Computed values

When the reaction O-H* + HfCl4 → O-HfCl3* + HCl at a full inhibitor layer of bis(dimethylamino)dimethylsilane (bound by SiMe2(NMe2)2 + H* → SiC4H12N* + C2H7N; 1.7 per nm²) on amorphous HfO2 with 6.7 OH per nm² (1.19 nm² cell) is calculated with rev-vdW-DF2//r2SCAN+rVV10 (remark: not checked against measurements; one patch of a glass that a learned potential made), the apparent barrier (transition state vs. separated reactants) is -0.35 eV, the activation energy E<sub>a</sub> referenced to the adsorbed state is 1.44 eV and the change in transition-state energy due to the inhibitor (inhibited − uninhibited, most favorable site on each) is 0.97 eV. We ran r2SCAN on r2SCAN+rVV10 geometries on a surface Si atom (bonded to 3 Si, and to F of the adsorbate; 0.3 Å below the adsorbate-free surface's top heavy atom; one of 2 alike) beside reacted F2 (split into 2 × F (on Si)) on adsorbate-free Si(100) with buckled Si-Si dimers in a p(2×2) arrangement (adsorbate coverage of 0.85 per nm²) (remark: other products may be lower) and found that its Bader atomic charge q(Si) in the electronic ground state is 0.85 e, its Q<sub>Bader</sub> of Si (final state, incl. core-hole charge) is -0.24 e and its range of initial-state Si 2p3/2 core-level shifts among like atoms (max − min) is 0.26 eV. We ran DFT-HSE06 on tetragonal (P42/nmc) Hf0.5Zr0.5O2 with S on 6.25% of the anion sites (σ = 0, single SQS configuration, Hf<sub>16</sub>Zr<sub>16</sub>O<sub>60</sub>S<sub>4</sub>) (remark: not checked against measurements; the tetragonal cell is distorted, and is tetragonal only on average) and found that its mean high-frequency relative permittivity is 4.84. We ran ωB97X-D3(BJ) on gaseous GaCl2(NSi2H6)⁺ (doublet, cation of: dichloro(disilylamido)gallium) and found that its central atom–ligand distance d(Ga–Cl) is 2.076 Å, its Ga–N separation is 1.943 Å, its angle subtended at Ga by two Cl atoms is 135 degrees and its Cl-Ga-N bond angle is 112 degrees.